DFT results

GGA-PBEsol run on Ga2AlN2As [#156], C_N (next to 4 Ga), 1 out of 8 finished: D(E) averaged from about 0.4 eV below to about 0.4 eV above E_F = 0.108 states/eV per atom
GGA-PBE run on W3Mo4 [#160], Ta_W (next to 4 Mo and 4 W), 1 out of 12 finished: D(E) averaged from about 0.4 eV below to about 0.4 eV above E_F = 0.534 states/eV per atom
r²SCAN run on ordered WTaS1.5Te2.5 [#156] finished: D(E) averaged from about 0.4 eV below to about 0.4 eV above E_F = 0.490 states/eV per atom
GGA-PBE run on Mn2GaAl2Ge [#99], Vac_Ga^{0}, 24 atoms/cell finished: D(E) averaged from about 0.4 eV below to about 0.4 eV above E_F = 0.481 states/eV per atom, degree of spin polarisation around E_F = -19.81 %, M_tot per cell = 16.52 μ_B, highest spin magnetic moment among all atomic sites = 2.164 μ_B
GGA-PBEsol run on Ru2Al3 [#139], Cd_Al (next to 9 Al and 5 Ru), 1 out of 27 finished: D(E) averaged from about 0.4 eV below to about 0.4 eV above E_F = 0.354 states/eV per atom
rSCAN run on LiCo3Fe3Si4 [#160] finished: D(E) averaged from about 0.4 eV below to about 0.4 eV above E_F = 0.570 states/eV per atom, degree of spin polarisation around E_F = -43.43 %, highest spin magnetic moment among all atomic sites = 2.131 μ_B
PW91 run on titanium monosilicide [#65] finished: D(E) averaged from about 0.4 eV below to about 0.4 eV above E_F = 0.623 states/eV per atom
GGA-PBEsol run on In3PSb2 [#156], Sb_P^{0}, 24 atoms/cell finished: D(E) averaged from about 0.4 eV below to about 0.4 eV above E_F = 0.062 states/eV per atom